First-principles data

- amorphous InGaZnO4 (cooled at 270 K/ps), O atom (neighbours Zn at 1.92 Å (which has 4 O), Ga at 1.99 Å (5 O), In at 2.05 Å (4 O), Zn at 2.14 Å (5 O); 1.76 Å from the defect) at an O vacancy (charge +2; the missing O was bonded to 2 In and 2 Zn; nearest metals Zn at 1.6 Å, Zn at 1.9 Å, In at 2.5 Å, In at 2.6 Å and Ga at 3.0 Å): r2SCAN with a full core hole (remark: such values missed their lab check; a learned potential made the glass; includes a lasting rearrangement of the glass) shift of the onset of the O K-edge absorption (relative to the same atom without the defect) -0.44 eV, shift of the centroid of the O K-edge absorption (relative to the same atom without the defect) 0.26 eV
- (0001)-oriented α-Al₂O₃ with a hydroxylated surface (15.3 bridging OH sites/nm²), ordered monolayer of the aminosilane C10H17NSi (O-H* + R-SiMe2(NMe2) → O-SiMe2R* + HNMe2, R = phenyl), 2.56 × 10¹⁴ molecules/cm², 2 per cell: optB88-vdW on rev-vdW-DF2 geometries (remark: this kind of calculation missed its lab check; such changes were mostly too negative) change in work function on coating (the step in the vacuum level, with no band bending) 0.22 eV
- bare Ru(0001), reaction CoCp(CO)2 → Co(C5H5)(CO)* + CO* (CoCp(CO)2 = dicarbonyl(cyclopentadienyl)cobalt) at a full inhibitor layer of aniline (bound by aniline → C6H6N* + ½ H2; 1.9 per nm²), less one molecule per cell,, 1.57 nm² cell, gas at 10 Pa: transition-state theory on optB88-vdW//r2SCAN+rVV10 (remark: not checked against measurements; the product can fall back, so it assumes a further step that takes 1 s; with estimated vibrations) log10 of the net rate per site in s⁻¹, ignoring competing reactions (150 °C) 4.3, log10 of the net rate per site in s⁻¹, ignoring competing reactions (250 °C) 4.1, log10 of the net rate per site in s⁻¹, ignoring competing reactions (350 °C) 3.7
- amorphous MoO3 with 4.1 OH per nm² (a model of molybdenum's native oxide), HfCl4 adsorbed on a full inhibitor layer of 3-hexyne (bound by hexyne + H* → C6H11*; 2.7 per nm²), less one molecule per cell,, 1.46 nm² cell: r2SCAN+rVV10 (remark: not checked against measurements; one patch of a glass that a learned potential made) molecular adsorption energy (negative if bound) -1.10 eV
- BN (P63/mmc), (10-10) surface, layered hexagonal structure, 17.3 Å slab, relaxed in the 1×1 cell, cut between atomic planes 1.44 Å apart, with B and N outermost on both sides, for the B atom 0.56 Å below the outermost atom: r2SCAN+rVV10 outward displacement from the bulk site -0.13 Å, lateral displacement from the bulk site 0.42 Å, Bader charge 2.28 e, shortest B-N distance 1.449 Å
- amorphous In-Ga-Zn-O (In:Ga:Zn = 2:3:1), In atom (neighbours O at 2.10, 2.15, 2.18, 2.18, 2.25 and 2.39 Å; nearest metal Ga at 3.07 Å; 4.1 Å from the defect) at an O vacancy holding one H (charge 0; as H on metal; the missing O was bonded to 1 In and 2 Ga; nearest metals In at 2.0 Å, Zn at 2.2 Å, In at 3.1 Å, Ga at 3.2 Å and Ga at 3.2 Å): HSE06 on r2SCAN geometries (remark: a learned potential made the glass; this form is never the stable one in HSE06) net s spin on the atom (in its PAW sphere) 0.008 electrons, net p spin on the atom (in its PAW sphere) 0.004 electrons, net d spin on the atom (in its PAW sphere) 0.001 electrons
- polar o-phase (Pca21) ZrO₂ containing uncompensated O vacancies at a site concentration of 3.12%, homogeneous switching, Pca2_1 → Pbcm → Pca2_1 with O crossing the cation planes, stress-free Zr₃₂O₆₂ cell: HSE06 on r2SCAN+rVV10 geometries (remark: not checked against measurements) switching barrier 147.0 meV per formula unit
- amorphous ternary oxide containing gallium and zinc in a mole ratio of 1 to 1, Zn atom (neighbours O at 1.89, 1.97 and 2.02 Å; nearest metal Ga at 2.78 Å; 1.72 Å from the defect) at an O vacancy (charge +1; the missing O was bonded to 1 Ga and 2 Zn; nearest metals Zn at 1.7 Å, Ga at 1.9 Å, Zn at 2.1 Å, Ga at 3.1 Å and Ga at 3.4 Å): r2SCAN (remark: not checked against measurements; a learned potential made the glass; the isotropic part lacks core polarization; this form is never the stable one in HSE06) isotropic ⁶⁷Zn hyperfine coupling 147 MHz, principal ⁶⁷Zn hyperfine value (smallest in size) 134 MHz, principal ⁶⁷Zn hyperfine value (middle in size) 138 MHz, principal ⁶⁷Zn hyperfine value (largest in size) 169 MHz
- reaction Cu(cyclo[CH2CH2CHCHCH2CHCHCH])* → Cu* + cyclo[CH2CH2CHCHCH2CHCHCH]* on Al-terminated θ-CuAl2(001): harmonic transition-state theory on r2SCAN+rVV10//rev-vdW-DF2 (remark: the same calculation in rev-vdW-DF2 missed its lab check on barriers; the surface itself rearranges; the saddle has no imaginary mode on a rigid slab) log10 of the backward rate constant in s⁻¹ (300 °C, per site at unit coverages) 10.3
- wurtzite gallium nitride (P6₃mc), N-site As, lowest-energy structure taken separately for each charge: DD-r2SCAN (remark: not checked against measurements) lowest principal value of the elastic dipole (positive if it expands the crystal) (charge 0) 21.8 eV, middle principal value of the elastic dipole (positive if it expands the crystal) (charge 0) 21.8 eV, highest principal value of the elastic dipole (positive if it expands the crystal) (charge 0) 22.9 eV
- loss of one H atom from adsorbed (CH₃)₃CN to the Mo(110) surface, leaving CH₃C(CH₂)(CH₃)N* and H*, at a chlorine precoverage of 7.1 atoms per nm², in-plane cell area 1.12 nm²: harmonic transition-state theory on r2SCAN+rVV10//rev-vdW-DF2 (remark: the same calculation in rev-vdW-DF2 missed its lab check on clean surfaces' barriers; the layer rearranges into a higher form than its reference, and a lower one may exist) log10 of the forward rate constant in s⁻¹ (200 °C) 3.1, log10 of the forward rate constant in s⁻¹ (300 °C) 4.8, log10 of the forward rate constant in s⁻¹ (400 °C) 5.9, log10 of the backward rate constant in s⁻¹ (300 °C, per site at unit coverages) 8.8
- ruthenium impurity at the Σ5 (310)[001] symmetric tilt boundary in fcc copper, areal solute density 1.24 atoms/nm²: RPBE (remark: the same calculation in r2SCAN missed its lab check) segregation energy from its most stable site in bulk Cu (negative if bound) (most stable site) -0.08 eV
- anatase TiO2 with 7 Sn for Ti in 8 formula units, one quasi-random cell, stress-free, space group P-42m, the ideal anatase cell's axes a ≤ b: LDA (remark: the same calculation in PBEsol on the r2SCAN+rVV10 structure missed its lab check) optical permittivity along a 4.29, optical permittivity along b 4.29, optical permittivity along c 4.37
- amorphous In-Ga-Zn-O (In:Ga:Zn = 4:2:3), In atom (bonded to 5 O at 2.03 to 2.25 Å), melt-quench model no. 6, without defects: r2SCAN with semicore states (remark: such values missed their lab check, which had only other elements; a learned potential made the glass) quadrupole coupling C_Q of ¹¹⁵In -236 MHz
- 4H-SiC (P63mc), B on C's site, 4H polytype, quasi-cubic (k) C site, charge -1, no free-carrier scattering, 1e20 defects/cm³: r2SCAN + T-matrix and Boltzmann transport (remark: this method missed its lab check on dopants that give free carriers; the change in the bonds probably reaches beyond the atoms calculated) mean phonon-defect scattering rate from the mass change alone (2 THz) 0.00013 ns⁻¹, mean phonon-defect scattering rate from the mass change alone (3 THz) 0.00065 ns⁻¹, mean phonon-defect scattering rate from the mass change alone (4 THz) 0.0021 ns⁻¹, mean phonon-defect scattering rate from the mass change alone (6 THz) 0.012 ns⁻¹, mean phonon-defect scattering rate from the mass change alone (8 THz) 0.047 ns⁻¹, mean phonon-defect scattering rate from the mass change alone (12 THz) 0.080 ns⁻¹
- amorphous ternary oxide containing indium and gallium in a mole ratio of 1 to 2, Ga atom (bonded to 4 O at 1.83 to 1.98 Å), melt-quench model no. 2, without defects: LAK on r2SCAN geometries (remark: such values missed their lab check; a learned potential made the glass) quadrupole coupling C_Q of ⁷¹Ga 28.1 MHz
- gaseous InBr3(PH3): PBE0-D3(BJ) dipole moment 5.45 D, HOMO energy -8.13 eV, calculated HOMO-LUMO gap 5.99 eV, zero-point energy 75.4 kJ/mol, standard entropy at 298 K 443 J/(mol K), harmonic wavenumber of the strongest infrared band 962 cm-1
- pseudomorphic Mo overlayer on Rh(100): r2SCAN+rVV10 in VASP (remark: this method missed its lab check on wetting) binding energy per atom of the first monolayer against free atoms (positive if bound) 5.72 eV, energy per atom to bury the first monolayer under the substrate's top layer -0.93 eV
- the gas-phase reaction SiHCl3 + H2O → SiHCl2(OH) + HCl: ωB97M(2)//PBE0-D3(BJ) reaction enthalpy at 298 K -18.8 kJ/mol
- surface-fluorinated β-Ga₂O₃(010), 11.6 F nm⁻², ligand transfer F* + Al(CH3)3 → CH3* + AlF(CH3)2, which hands CH3 to a top Ga atom (originally bonded to 3 F and 2 O), surface area of 1.37 nm² per cell: rev-vdW-DF2//r2SCAN+rVV10 (remark: r2SCAN+rVV10 missed its lab check on barriers; a ligand has nearly transferred in the adsorbed state; the saddle may be that of another motion; the surface is metastable, as it has a lower form) activation barrier (from the adsorbed state) 0.14 eV
- monoclinic hafnium oxide (P2₁/c), Hf-site Sn, defect charge q = 0, n_def = 1 × 10^20 cm^-3, orientation-averaged: PBEsol (partly with r2SCAN force constants) + T-matrix and Boltzmann transport (remark: the same calculation in r2SCAN missed its lab check; the host's anharmonic force constants fit less well than usual) lattice thermal conductivity at 200 K 20.3 W/(m K), lattice thermal conductivity at 400 K 9.21 W/(m K), lattice thermal conductivity at 600 K 6.18 W/(m K)
- beta-Si3N4 (P63/m), Ti on Si's site, neutral: PBEsol (remark: its small supercell probably lowers the symmetry) on-site force constant of Ti (softest direction) 25.9 eV/Å², on-site force constant of Ti (intermediate direction) 31.3 eV/Å², on-site force constant of Ti (stiffest direction) 37.5 eV/Å²
- bare TiN(100) surface, reaction [C2H5O]* + HfCl4 → Cl* + [C2H5O]HfCl3 at a full inhibitor layer of ethanol (bound by EtOH → C2H5O* + ½ H2; 6.7 per nm²), less one molecule per cell,, 1.78 nm² slab cell, gas phase at 10 Pa: transition-state theory on optB88-vdW//r2SCAN+rVV10 (remark: not checked against measurements; from a constrained structure, not a true saddle; in the adsorbed product the ligand only bridges to the surface; the constraint may raise the top; the products lie above the transition state; with estimated vibrations) log10 of the reverse rate constant in s⁻¹ (250 °C) 2.0
- one added water molecule (whole or as two hydroxyls) in amorphous In-Zn oxide (In:Zn = 1:3), Fermi level at the conduction band minimum, against water vapour: HISS (remark: a learned potential made the glass; not checked against measurements, and a related check on crystals missed; without dispersion; the sites that gave a value needn't be typical) standard deviation over sites beside voids of the formation energy (charge 0, as a whole molecule) 0.35 eV
- ferroelectric lithium niobate, Li-site Ru: r2SCAN with HSE06 band edges (remark: a charge may not be stable; less sure for a partly filled d or f shell; the host's gap is unsure) transition level above valence band (+1/-1) 4.47 eV, transition level below conduction band (+1/-1) 0.56 eV
- TiF₄ on hydroxylated monoclinic ZrO₂(1̄11) with 4.5 bridging OH per nm², associative (non-dissociative) adsorption at 0.75 nm⁻²: r2SCAN+rVV10 (remark: a bond of the surface opens) net Bader charge on the adsorbate -0.29 e, vacuum level shift on adsorption 0.78 eV
- amorphous In-Ga-Zn-O (In:Ga:Zn = 3:1:1), 14 Zn atoms, melt-quench model no. 2, without defects: r2SCAN (remark: not checked against measurements; a learned potential made the glass) standard deviation over atoms of the initial-state Zn 1s shift 0.21 eV, lowest initial-state Zn 1s binding-energy shift (relative to their mean) -0.42 eV, highest initial-state Zn 1s binding-energy shift (relative to their mean) 0.30 eV
- formation of MoO(N(CH₃)₂)Cl₂ and SiH₃Cl from MoOCl₃ and SiH₃N(CH₃)₂ by gas-phase ligand exchange: r2SCAN-D4//ωB97X-D3(BJ) (remark: not checked against measurements) reaction enthalpy at 298 K -45.3 kJ/mol
- amorphous SiO₂ surface with an OH density of 4.1 nm⁻², reaction C3H9OSi* + H* → C3H10OSi at a full inhibitor layer of (dimethylamino)trimethylsilane (bound by SiMe3(NMe2) + H* → SiC3H9* + C2H7N; 2.8 per nm²), A = 1.45 nm² per cell: transition-state theory on ωB97M-V//r2SCAN+rVV10 (remark: r2SCAN+rVV10 missed its lab check on layers' densities and losses; one patch of a glass that a learned potential made; the slab has a lower form; with estimated vibrations) Arrhenius activation energy of desorption of the gaseous product (250 °C) 0.61 eV, log10 of the rate constant of desorption of the gaseous product in s⁻¹ (250 °C) 11.5
- rock salt tin arsenide: PBEsol (remark: not checked against measurements) ballistic conductance per area (across the (001) plane) 0.715 ×10¹⁵ S/m², ballistic conductance per area (across the (110) plane) 0.818 ×10¹⁵ S/m², ballistic conductance per area (across the (111) plane) 0.864 ×10¹⁵ S/m², ballistic conductance per area (mean over all planes) 0.804 ×10¹⁵ S/m²
- clean (110) surface of tungsten, reaction HfCp2Me2 → Hf(C5H5)2Me* + Me* (HfCp2Me2 = bis(cyclopentadienyl)dimethylhafnium) at a full inhibitor layer of butanal (bound by butanal → C4H7O* + ½ H2; 4.0 per nm²), less one molecule per cell,, A = 1.48 nm² per cell: optB88-vdW//r2SCAN+rVV10 (remark: not checked against measurements; a higher saddle may lie on the way; from a constrained structure, not a true saddle; other bonds change too; the inhibitors move aside, over an unknown barrier; the top may be a constrained point on the way into the layer) transition-state energy (relative to the separated reactants) -0.53 eV, shift of the transition-state energy by the inhibitor (inhibited less uninhibited surface, each at its best site) 1.02 eV
- gaseous BH2(OiPr), name: isopropoxyborane: B2GP-PLYP-D3(BJ)//ωB97X-D3(BJ) (remark: not checked against measurements) vertical ionization energy 11.16 eV, adiabatic ionization energy 10.04 eV